Calculated properties

interstitial H near the interface of SiO2 on relaxed Si0.25Ge0.75(001), 8.6 Å from interface 1 toward the Si0.25Ge0.75 bulk, bonded to 1 Ge and 1 Si when q = +1, to 1 Si when q = -1 by HSE (remark: one site in one model; a metastable level; this method missed its lab check) => transition level above valence band of Si0.25Ge0.75 (+1/0) 0.59 eV, transition level below conduction band of Si0.25Ge0.75 (+1/0) 0.24 eV, transition level above valence band of amorphous SiO2 (+1/0) 4.96 eV, transition level below conduction band of amorphous SiO2 (+1/0) 2.51 eV, transition level above valence band of Si0.25Ge0.75 (0/-1) 0.10 eV, transition level below conduction band of Si0.25Ge0.75 (0/-1) 0.73 eV